Relaxed structures from a DFT study of a regular Si-N bond near the interface of Si3N4 on Si(001)

They can include metastable forms and reference structures, such as a clean host or a free molecule. Learned potentials proposed many of the starting structures, and made any amorphous part.

A reaction's end (H20N72Si163), relaxed in r2SCAN:
255
Lattice="11.5491 0 0 0 11.5491 0 0.5542 0.4135 28.1478" pbc="T T T"
N 6.867 3.532 0.027
N 11.409 5.037 0.07
Si 6.579 8.948 0.061
N 6.579 10.635 0.144
H 0.115 6 0.257
N 4.042 3.952 0.458
N 4.168 0.223 0.583
Si 9.731 0.462 0.809
Si 9.938 4.56 0.972
Si 9.732 8.468 0.98
Si 2.484 3.477 1.14
Si 5.644 3.806 1.21
Si 2.556 11.529 1.246
Si 2.816 7.737 1.324
Si 5.656 11.417 1.426
Si 5.211 7.838 1.549
Si 9.977 2.378 2.219
Si 2.126 5.676 2.339
Si 9.776 6.391 2.372
Si 5.885 5.812 2.507
Si 9.634 10.21 2.485
Si 5.994 1.928 2.577
Si 2.164 9.646 2.577
Si 2.271 1.822 2.701
Si 5.715 9.68 2.937
Si 8.037 2.175 3.72
Si 0.186 6.064 3.699
Si 0.206 2.16 3.789
Si 7.874 6.058 3.765
Si 0.1 9.893 3.768
Si 3.964 5.78 3.885
Si 7.824 9.857 3.952
Si 4.146 1.942 4.054
Si 3.836 9.742 4.223
Si 0.18 4.12 5.109
Si 7.925 4.09 5.112
Si 0.163 7.936 5.138
Si 0.162 0.235 5.191
Si 7.886 0.283 5.218
Si 7.848 7.894 5.235
Si 4.041 3.938 5.3
Si 3.943 7.707 5.317
Si 3.998 0.134 5.49
Si 9.821 4.072 6.511
Si 9.801 7.869 6.545
Si 9.8 0.195 6.589
Si 2.057 4.043 6.562
Si 6.014 4.045 6.557
Si 5.925 7.849 6.594
Si 2.014 7.857 6.61
Si 2.006 0.214 6.685
Si 6.006 0.199 6.678
Si 9.799 2.163 7.907
Si 9.802 5.963 7.929
Si 9.79 9.783 7.932
Si 2.027 2.164 7.982
Si 5.967 2.16 7.974
Si 2.043 5.944 7.956
Si 5.959 5.945 7.955
Si 2.054 9.779 7.969
Si 5.961 9.769 7.965
Si 3.996 2.167 9.288
Si 7.899 2.164 9.309
Si 11.669 2.163 9.338
Si 11.697 5.946 9.33
Si 3.997 5.972 9.28
Si 7.878 5.964 9.307
Si 4.007 9.789 9.296
Si 7.874 9.755 9.327
Si 11.692 9.761 9.331
Si 4.001 0.198 10.587
Si 7.877 0.196 10.592
Si 11.69 0.185 10.609
Si 3.983 4.084 10.671
Si 7.868 4.081 10.706
Si 11.693 4.073 10.729
Si 7.861 7.839 10.729
Si 11.699 7.84 10.726
Si 4 7.864 10.689
Si 2.076 0.216 11.934
Si 5.937 0.237 11.912
Si 5.901 4.101 12.029
Si 9.781 11.686 11.961
Si 2.087 4.095 12.076
Si 9.78 4.082 12.086
Si 5.907 7.849 12.085
Si 9.779 7.795 12.104
Si 2.088 7.867 12.091
Si 2.112 2.11 13.323
Si 5.868 2.141 13.297
Si 9.779 2.071 13.265
Si 9.787 9.771 13.347
Si 2.061 9.881 13.322
Si 5.965 9.887 13.271
Si 5.869 5.935 13.536
Si 2.09 5.97 13.547
Si 9.769 5.925 13.592
Si 7.829 2.036 14.533
Si 11.705 2.043 14.584
Si 4.036 10.059 14.568
Si 3.991 2.221 14.742
Si 7.855 9.739 14.669
Si 11.697 9.802 14.712
Si 7.781 5.819 14.929
Si 11.737 5.943 14.972
Si 3.97 5.979 15.02
Si 4.095 8.241 15.947
Si 7.852 11.721 15.909
Si 11.642 11.751 16.02
Si 4.025 0.328 16.119
Si 7.802 3.717 16.12
Si 11.684 3.811 16.091
Si 7.763 7.856 16.131
Si 11.825 7.996 16.239
Si 3.966 3.91 16.419
H 9.591 9.795 17.143
Si 9.678 0.692 17.278
Si 9.767 3.166 17.276
Si 9.726 8.306 17.307
Si 2.005 0.274 17.387
Si 5.895 8.516 17.433
Si 2.344 8.709 17.386
Si 6.054 11.69 17.391
Si 6.032 3.247 17.714
Si 1.809 3.372 17.691
N 6.06 10.111 18.158
N 2.114 10.28 18.253
N 6.353 1.468 18.508
N 1.671 1.683 18.479
N 2.756 7.486 18.56
H 4.794 3.222 18.672
N 5.649 7.381 18.725
H 6.358 6.653 18.776
N 9.797 3.992 18.887
N 6.716 4.415 18.9
N 1.309 4.567 18.926
H 11.576 7.246 18.942
H 6.785 10.064 18.884
N 3.958 5.162 19.411
Si 4.169 6.873 19.401
N 11.15 9.896 19.448
Si 9.941 11.159 19.389
Si 1.355 7.389 19.569
Si 9.84 8.718 19.616
Si 8.223 4.116 19.674
Si 11.324 4.256 19.748
Si 1.264 10.174 19.791
Si 0.802 1.389 20.029
Si 5.324 4.263 19.987
N 8.767 10.087 20.136
N 10.692 0.878 20.207
Si 6.489 1.605 20.225
H 4.231 2.229 20.219
Si 2.434 4.936 20.249
H 10.08 1.671 20.359
N 0.514 2.938 20.645
N 1.672 8.78 20.584
N 5.046 2.621 20.698
N 7.753 2.676 20.652
N 1.741 6.374 20.838
N 1.621 11.564 20.805
H 4.041 10.223 20.888
N 9.327 7.77 20.998
N 8.401 5.075 21.11
H 6.153 8.627 21.08
N 4.185 7.17 21.187
N 10.964 5.07 21.271
N 5.748 4.974 21.546
H 6.543 5.603 21.508
Si 2.614 7.74 21.546
N 6.039 0.549 21.56
Si 8.383 9.217 21.608
Si 9.621 6.161 21.694
N 3.072 4.353 21.77
N 6.654 9.202 21.757
N 4.023 10.391 21.896
Si 11.258 3.485 22.035
Si 8.298 3.617 22.01
Si 4.317 5.655 22.154
Si 2.67 11.456 22.233
Si 4.936 1.727 22.276
Si 5.733 10.537 22.329
N 3.218 1.555 22.378
N 9.783 2.783 22.368
H 11.624 8.771 22.494
Si 2.519 3.099 22.82
H 11.049 11.566 22.807
N 11.336 7.98 23.06
N 2.445 8.079 23.135
N 0.836 3.016 23.202
N 8.992 9.543 23.244
N 9.322 6.421 23.432
N 8.005 3.816 23.722
Si 9.846 8.088 23.842
N 2.121 10.832 23.813
N 10.918 11.524 23.818
N 8.248 0.94 23.872
N 5.49 2.028 23.87
Si 9.121 2.417 23.899
N 4.263 5.915 23.869
Si 1.131 7.426 23.937
N 6.079 10.813 24.032
N 1.387 5.781 24.067
H 4.472 7.931 24.224
Si 9.259 11.078 24.192
Si 2.693 9.24 24.339
N 3.113 3.519 24.353
Si 6.633 0.861 24.488
H 0.631 5.264 24.51
Si 8.417 5.334 24.489
Si 2.858 5.199 24.715
N 4.331 8.816 24.702
Si 12 2.738 24.831
Si 0.824 11.537 24.781
N 7.065 6.304 24.888
Si 5.516 5.642 25.004
N 10.294 2.515 25.065
Si 4.482 2.802 25.094
N 1.428 8.423 25.342
Si 5.582 9.757 25.316
N 1.314 1.487 25.532
N 10.12 8.397 25.566
N 5.257 4.146 25.794
N 11.966 4.089 25.881
N 8.832 10.836 25.869
N 9.135 4.887 26.018
N 6.598 1 26.218
Si 10.329 3.726 26.246
N 11.916 10.711 26.153
N 3.941 1.73 26.324
N 7 8.84 26.291
Si 11.686 9.033 26.274
Si 6.783 7.076 26.445
Si 8.839 9.222 26.366
N 2.831 5.339 26.459
N 4.758 10.575 26.535
N 5.202 6.53 26.551
Si 2.317 1.722 26.946
Si 5.049 0.629 27.016
H 4.057 10.032 27.021
Si 1.432 4.585 27.14
Si 4.453 5.077 27.063
Si 8.027 11.933 27.056
H 10.303 3.257 27.629
Si 8.595 5.081 27.685
N 7.799 6.58 27.692
Si 12.014 11.078 27.833
N 9.057 1.337 27.907
N 2.068 3.194 27.927
H 2.994 8.335 28.039
N 11.619 9.25 28.038
N 2.051 11.891 27.999
H 7.761 2.978 28.127
H 8.389 7.309 28.084
N 8.858 8.995 28.073

A reaction's end (H20N72Si163), relaxed in HSE06:
255
Lattice="11.5491 0 0 0 11.5491 0 0.5542 0.4135 28.1478" pbc="T T T"
N 6.871 3.53 0.037
Si 6.559 8.943 0.03
N 11.414 5.007 0.109
N 6.549 10.63 0.12
H 0.096 5.98 0.26
N 4.046 3.941 0.468
N 4.156 0.222 0.574
Si 9.71 0.451 0.802
Si 9.928 4.548 0.981
Si 9.717 8.471 0.963
Si 2.492 3.461 1.145
Si 5.647 3.8 1.215
Si 2.55 11.52 1.236
Si 2.823 7.723 1.348
Si 5.643 11.408 1.41
Si 5.216 7.831 1.555
Si 9.965 2.362 2.219
Si 2.131 5.658 2.348
Si 9.775 6.387 2.371
Si 5.89 5.806 2.512
Si 9.634 10.202 2.484
Si 5.991 1.913 2.575
Si 2.171 9.64 2.584
Si 2.271 1.805 2.705
Si 5.718 9.677 2.933
Si 8.035 2.158 3.726
Si 0.188 6.053 3.701
Si 0.201 2.146 3.788
Si 7.88 6.049 3.772
Si 0.103 9.882 3.769
Si 3.97 5.77 3.889
Si 7.828 9.847 3.955
Si 4.148 1.929 4.058
Si 3.844 9.737 4.226
Si 0.182 4.107 5.111
Si 7.93 4.077 5.117
Si 0.17 7.924 5.142
Si 0.165 0.223 5.195
Si 7.895 0.269 5.228
Si 7.855 7.885 5.242
Si 4.048 3.926 5.303
Si 3.952 7.699 5.317
Si 4.007 0.124 5.499
Si 9.828 4.057 6.518
Si 9.81 0.178 6.603
Si 2.063 4.03 6.563
Si 6.021 4.03 6.561
Si 2.023 7.846 6.613
Si 5.932 7.838 6.599
Si 9.812 7.858 6.554
Si 2.012 0.203 6.69
Si 6.015 0.185 6.688
Si 9.812 2.15 7.918
Si 9.812 5.948 7.937
Si 5.978 2.147 7.981
Si 2.038 2.154 7.987
Si 2.054 5.932 7.959
Si 5.968 5.931 7.959
Si 2.068 9.767 7.975
Si 5.972 9.754 7.975
Si 9.806 9.767 7.952
Si 4.008 2.155 9.295
Si 7.909 2.15 9.318
Si 7.886 5.948 9.312
Si 11.712 5.932 9.337
Si 4.008 5.956 9.285
Si 7.884 9.737 9.341
Si 4.019 9.773 9.306
Si 11.686 2.151 9.35
Si 11.717 9.744 9.352
Si 4.016 0.185 10.595
Si 7.89 0.183 10.602
Si 11.715 0.175 10.625
Si 3.998 4.071 10.68
Si 7.879 4.066 10.715
Si 11.716 4.062 10.742
Si 4.014 7.845 10.699
Si 7.871 7.817 10.741
Si 11.728 7.817 10.747
Si 5.949 0.222 11.922
Si 2.103 0.204 11.956
Si 5.913 4.085 12.044
Si 9.797 11.672 11.965
Si 2.111 4.079 12.097
Si 9.796 4.074 12.089
Si 2.12 7.83 12.123
Si 5.916 7.827 12.102
Si 9.796 7.783 12.106
Si 5.881 2.125 13.313
Si 9.807 2.061 13.262
Si 2.074 9.856 13.33
Si 5.976 9.87 13.278
Si 2.146 2.102 13.352
Si 9.794 9.758 13.351
Si 2.142 5.929 13.602
Si 5.88 5.911 13.562
Si 9.802 5.918 13.592
Si 7.856 2.025 14.524
Si 11.726 2.024 14.59
Si 4.046 10.023 14.574
Si 7.863 9.739 14.677
Si 11.706 9.776 14.71
Si 4.025 2.188 14.791
Si 7.813 5.848 14.92
Si 11.761 5.922 14.984
Si 4.026 5.919 15.118
Si 7.859 11.725 15.915
Si 4.115 8.219 15.972
Si 11.64 11.725 16.012
Si 4.016 0.28 16.133
Si 7.874 3.743 16.075
Si 11.72 3.789 16.096
Si 7.773 7.87 16.147
Si 11.836 7.976 16.242
Si 4.001 3.795 16.576
H 9.623 9.805 17.126
Si 9.689 0.677 17.28
Si 9.801 3.149 17.284
Si 9.743 8.314 17.307
Si 2.347 8.676 17.392
Si 6.047 11.711 17.382
Si 1.982 11.783 17.394
Si 5.904 8.534 17.459
Si 6.189 3.213 17.647
Si 1.806 3.3 17.733
N 6.093 10.137 18.162
N 2.086 10.238 18.247
N 1.61 1.635 18.475
N 6.324 1.558 18.452
N 2.768 7.431 18.543
N 5.646 7.385 18.736
H 6.381 6.69 18.819
N 9.812 3.993 18.871
N 6.66 4.335 18.945
N 1.343 4.517 18.943
H 11.588 7.192 18.888
H 6.821 10.097 18.884
H 4.079 11.573 19.238
H 3.926 0.722 19.45
N 4.025 5.097 19.431
Si 4.176 6.832 19.405
N 11.132 9.881 19.444
Si 9.933 11.146 19.396
Si 1.359 7.332 19.537
Si 9.825 8.71 19.617
Si 8.236 4.068 19.673
Si 11.337 4.24 19.759
Si 1.243 10.145 19.791
Si 0.779 1.359 20.047
N 8.755 10.07 20.119
N 10.671 0.863 20.22
Si 6.436 1.694 20.217
Si 5.379 4.301 20.184
Si 2.479 4.894 20.259
H 10.052 1.641 20.414
N 1.642 8.729 20.546
N 7.836 2.629 20.619
N 5.118 2.703 20.697
N 0.507 2.917 20.656
N 1.747 6.329 20.814
N 1.59 11.529 20.811
H 4.003 10.212 20.91
N 9.306 7.762 20.991
N 8.404 5.052 21.086
H 6.139 8.671 21.053
N 4.157 7.167 21.18
N 10.957 5.06 21.268
N 6.013 0.572 21.514
Si 2.58 7.717 21.529
H 6.533 5.78 21.601
Si 8.362 9.219 21.601
N 5.787 5.101 21.659
Si 9.607 6.151 21.687
N 6.637 9.233 21.739
N 3.101 4.373 21.806
N 4.004 10.402 21.91
Si 11.257 3.483 22.043
Si 8.316 3.594 21.995
Si 4.9 1.795 22.158
Si 4.291 5.699 22.205
Si 2.661 11.477 22.23
Si 5.717 10.584 22.299
N 3.184 1.577 22.354
N 9.794 2.771 22.379
H 11.604 8.74 22.48
Si 2.515 3.107 22.829
H 11.026 11.574 22.81
N 11.315 7.955 23.049
N 2.416 8.079 23.115
N 0.833 3.046 23.213
N 8.981 9.543 23.229
N 9.29 6.42 23.419
N 8.01 3.809 23.705
N 5.448 2.028 23.818
Si 9.825 8.085 23.826
N 2.096 10.846 23.802
N 10.893 11.532 23.818
N 8.232 0.946 23.87
Si 9.119 2.413 23.904
N 4.228 5.941 23.912
Si 1.114 7.428 23.939
N 6.069 10.821 24.009
N 1.373 5.788 24.104
Si 9.234 11.08 24.185
H 4.43 7.929 24.251
Si 2.67 9.257 24.309
Si 6.597 0.88 24.45
N 3.088 3.521 24.372
H 0.616 5.274 24.542
Si 8.401 5.324 24.48
Si 2.84 5.195 24.747
N 4.3 8.832 24.695
Si 12.001 2.75 24.838
Si 0.802 11.546 24.774
N 7.048 6.289 24.893
Si 5.498 5.635 25.018
N 10.294 2.523 25.067
Si 4.471 2.787 25.069
N 1.406 8.445 25.32
Si 5.564 9.769 25.289
N 1.302 1.488 25.534
N 10.102 8.403 25.549
N 5.236 4.135 25.789
N 11.958 4.086 25.905
N 8.808 10.832 25.857
N 9.125 4.888 26.013
N 11.893 10.722 26.146
N 6.581 1.005 26.192
N 3.932 1.721 26.314
Si 10.318 3.727 26.251
N 6.986 8.833 26.284
Si 11.663 9.046 26.254
Si 6.774 7.067 26.445
Si 8.822 9.222 26.353
N 2.822 5.331 26.489
N 4.762 10.572 26.529
N 5.197 6.511 26.565
Si 2.315 1.712 26.942
Si 5.045 0.626 27.003
H 4.04 10.035 26.987
Si 8.002 11.931 27.035
Si 4.447 5.055 27.07
Si 1.429 4.566 27.165
H 10.259 3.245 27.633
Si 8.589 5.082 27.681
N 7.792 6.58 27.695
Si 11.997 11.078 27.824
N 9.033 1.317 27.908
N 2.075 3.177 27.94
N 11.6 9.255 28.02
N 2.036 11.883 27.999
H 7.763 2.977 28.129
H 8.386 7.312 28.071
H 2.997 8.321 28.066
N 8.842 8.995 28.061

A reaction's end (H20N72Si163), relaxed in HSE06:
255
Lattice="11.5491 0 0 0 11.5491 0 0.5542 0.4135 28.1478" pbc="T T T"
N 6.872 3.524 0.037
N 11.416 5.008 0.091
Si 6.569 8.932 0.05
N 6.564 10.619 0.142
H 0.098 5.98 0.248
N 4.046 3.951 0.462
N 4.161 0.212 0.585
Si 9.721 0.447 0.815
Si 9.937 4.543 0.977
Si 9.725 8.462 0.972
Si 2.491 3.47 1.142
Si 5.645 3.799 1.213
Si 2.551 11.521 1.247
Si 2.821 7.727 1.347
Si 5.647 11.402 1.425
Si 5.213 7.827 1.562
Si 9.971 2.364 2.222
Si 2.128 5.662 2.346
Si 9.778 6.381 2.37
Si 5.888 5.801 2.514
Si 9.634 10.198 2.487
Si 5.989 1.915 2.577
Si 2.168 9.641 2.588
Si 2.271 1.813 2.703
Si 5.714 9.671 2.942
Si 8.033 2.163 3.722
Si 0.187 6.053 3.702
Si 0.203 2.151 3.789
Si 7.878 6.049 3.768
Si 0.101 9.883 3.771
Si 3.966 5.771 3.888
Si 7.825 9.849 3.956
Si 4.146 1.933 4.059
Si 3.838 9.737 4.231
Si 0.178 4.111 5.112
Si 7.924 4.08 5.114
Si 0.164 7.926 5.14
Si 0.161 0.227 5.192
Si 7.887 0.274 5.221
Si 7.849 7.885 5.237
Si 4.041 3.93 5.304
Si 3.943 7.698 5.318
Si 3.999 0.128 5.498
Si 9.82 4.062 6.514
Si 9.803 7.86 6.546
Si 9.801 0.186 6.593
Si 2.056 4.034 6.564
Si 6.015 4.036 6.559
Si 2.014 7.848 6.612
Si 5.925 7.84 6.595
Si 2.004 0.207 6.688
Si 6.008 0.191 6.683
Si 9.799 2.154 7.91
Si 9.801 5.953 7.931
Si 9.79 9.774 7.935
Si 2.026 2.157 7.985
Si 5.968 2.152 7.978
Si 2.042 5.936 7.959
Si 5.959 5.936 7.957
Si 2.054 9.771 7.971
Si 5.962 9.76 7.968
Si 3.997 2.16 9.29
Si 7.899 2.157 9.313
Si 11.668 2.155 9.342
Si 11.696 5.939 9.332
Si 3.997 5.963 9.281
Si 7.878 5.956 9.309
Si 7.875 9.746 9.33
Si 4.008 9.78 9.298
Si 11.692 9.752 9.334
Si 4.001 0.19 10.589
Si 7.877 0.188 10.595
Si 11.689 0.177 10.611
Si 3.983 4.077 10.673
Si 7.867 4.073 10.709
Si 11.692 4.065 10.732
Si 7.86 7.831 10.732
Si 11.698 7.832 10.73
Si 4 7.855 10.691
Si 2.075 0.207 11.934
Si 5.937 0.228 11.913
Si 5.901 4.093 12.033
Si 9.779 11.679 11.963
Si 2.086 4.087 12.077
Si 9.78 4.077 12.089
Si 5.907 7.84 12.089
Si 9.778 7.787 12.108
Si 2.088 7.857 12.094
Si 2.11 2.101 13.322
Si 5.867 2.132 13.299
Si 9.778 2.065 13.267
Si 9.784 9.765 13.35
Si 2.059 9.872 13.323
Si 5.966 9.879 13.273
Si 5.869 5.926 13.541
Si 2.09 5.96 13.55
Si 9.768 5.918 13.596
Si 7.829 2.033 14.536
Si 11.705 2.038 14.585
Si 4.035 10.05 14.568
Si 3.988 2.209 14.741
Si 7.854 9.734 14.675
Si 11.696 9.795 14.711
Si 7.781 5.811 14.935
Si 11.736 5.936 14.975
Si 3.97 5.963 15.024
Si 4.092 8.229 15.945
Si 7.851 11.719 15.912
Si 11.642 11.745 16.018
Si 4.024 0.318 16.12
Si 7.794 3.707 16.13
Si 11.682 3.802 16.095
Si 7.764 7.852 16.135
Si 11.825 7.991 16.239
Si 3.964 3.89 16.424
H 9.598 9.808 17.136
Si 9.682 0.685 17.274
Si 9.764 3.156 17.279
Si 9.729 8.316 17.305
Si 2.003 0.266 17.386
Si 5.89 8.512 17.432
Si 2.341 8.704 17.384
Si 6.052 11.687 17.392
Si 6.026 3.227 17.729
Si 1.806 3.358 17.695
N 6.065 10.106 18.149
N 2.113 10.273 18.248
N 6.344 1.465 18.513
N 1.669 1.673 18.476
N 2.752 7.478 18.556
H 4.781 3.21 18.683
N 5.635 7.377 18.72
H 6.345 6.653 18.776
N 9.794 3.977 18.889
N 6.711 4.4 18.904
N 1.306 4.551 18.93
H 11.576 7.248 18.923
H 6.79 10.057 18.871
N 3.954 5.154 19.411
Si 4.16 6.866 19.401
N 11.157 9.883 19.44
Si 9.952 11.146 19.38
Si 1.353 7.384 19.561
Si 9.847 8.71 19.617
Si 8.22 4.104 19.676
Si 11.32 4.241 19.75
Si 1.269 10.166 19.786
Si 0.806 1.378 20.024
Si 5.321 4.258 19.993
N 8.783 10.076 20.134
N 10.701 0.865 20.195
Si 6.481 1.611 20.23
H 4.23 2.228 20.228
Si 2.43 4.931 20.247
H 10.09 1.653 20.366
N 0.512 2.925 20.647
N 1.672 8.77 20.578
N 5.042 2.619 20.707
N 7.75 2.674 20.657
N 1.732 6.367 20.831
N 1.628 11.556 20.799
H 4.037 10.213 20.902
N 9.332 7.765 21
N 8.4 5.069 21.109
H 6.16 8.633 21.083
N 4.175 7.16 21.185
N 10.958 5.055 21.271
N 5.743 4.972 21.544
H 6.542 5.593 21.508
Si 2.605 7.728 21.543
N 6.036 0.553 21.564
Si 8.392 9.215 21.606
Si 9.62 6.154 21.697
N 3.068 4.35 21.768
N 6.662 9.214 21.75
N 4.027 10.395 21.905
Si 11.255 3.474 22.035
Si 8.303 3.612 22.011
Si 4.309 5.646 22.149
Si 2.669 11.454 22.232
Si 4.932 1.721 22.282
Si 5.736 10.541 22.331
N 3.215 1.553 22.376
N 9.781 2.768 22.366
H 11.623 8.735 22.482
Si 2.515 3.097 22.819
H 11.038 11.569 22.818
N 11.332 7.957 23.06
N 2.437 8.073 23.131
N 0.835 3.018 23.204
N 8.998 9.54 23.241
N 9.309 6.419 23.431
N 8.014 3.81 23.72
Si 9.843 8.083 23.837
N 2.11 10.832 23.807
N 10.91 11.528 23.826
N 8.247 0.936 23.884
N 5.484 2.016 23.876
Si 9.124 2.41 23.9
N 4.26 5.905 23.867
Si 1.13 7.418 23.942
N 6.083 10.805 24.035
N 1.392 5.775 24.085
H 4.453 7.93 24.233
Si 9.255 11.071 24.199
Si 2.682 9.243 24.329
N 3.109 3.507 24.354
Si 6.631 0.852 24.494
H 0.641 5.259 24.533
Si 8.417 5.326 24.491
Si 2.864 5.186 24.721
N 4.318 8.821 24.7
Si 12.005 2.738 24.833
Si 0.819 11.538 24.781
N 7.06 6.285 24.895
Si 5.509 5.632 25.005
N 10.3 2.521 25.062
Si 4.476 2.788 25.098
N 1.418 8.429 25.333
Si 5.577 9.75 25.316
N 1.313 1.483 25.535
N 10.114 8.398 25.56
N 5.245 4.137 25.793
N 11.968 4.082 25.889
N 8.82 10.825 25.871
N 9.137 4.886 26.021
N 6.593 0.989 26.223
Si 10.33 3.724 26.249
N 11.911 10.712 26.153
N 3.939 1.715 26.327
N 6.994 8.827 26.293
Si 11.675 9.037 26.265
Si 6.779 7.061 26.446
Si 8.832 9.213 26.365
N 2.831 5.326 26.465
N 5.197 6.517 26.547
N 4.761 10.561 26.541
Si 5.048 0.615 27.021
Si 2.317 1.711 26.951
H 4.048 10.023 27.012
Si 1.436 4.569 27.149
Si 4.45 5.064 27.065
Si 8.018 11.918 27.062
H 10.283 3.237 27.629
Si 8.594 5.074 27.686
N 7.791 6.57 27.698
Si 12.005 11.072 27.833
N 9.047 1.317 27.917
N 2.078 3.182 27.933
N 11.606 9.251 28.028
N 2.042 11.884 28.005
H 7.766 2.971 28.138
H 8.381 7.302 28.08
H 2.999 8.326 28.064
N 8.849 8.982 28.069
